DFT results

[r2SCAN] InGaZnO4 (amorphous), O atom (bonded to 3 Ga and 1 Zn; 2.65 Å from the defect) at an O vacancy holding one H (charge +1; as H on metal; the missing O was bonded to 1 In, 2 Ga and 1 Zn; nearest metals Ga at 1.9 Å, Zn at 2.1 Å, In at 2.3 Å, Ga at 2.5 Å and Ga at 2.9 Å) (remark: not checked against measurements; a learned potential made the glass; without the cell's charged background, about 0.2 eV higher per unit of positive charge; with the core hole its sign may differ): initial-state O 1s core-level shift (CLS) from the mean O binding energy in the defect-free film = 0.27 eV, O 1s binding energy shift in the initial-state approximation, relative to the same atom without the defect = 0.10 eV